Crystal; Symmetry; System; Theory; Result
InSb5Se4Te5; -; 2D sheet; r2SCAN meta-GGA; "unit cell dimension a 4.148 Å; unit-cell parameter b 11.13 Å; z_max − z_min of the atomic positions 7.465 Å"
orthorhombic ClI2Zr; Amm2, no. 38; -; HSE06+D3; "unit cell dimension a 6.445 Å; unit-cell parameter b 12.57 Å; lattice parameter c 7.533 Å; volumetric mass density 4.140 g cm⁻³; mean nearest-neighbour (NN) spacing 2.718 Å; mean nearest-neighbour (NN) distance of chlorine for a coordination number of 2 2.524 Å"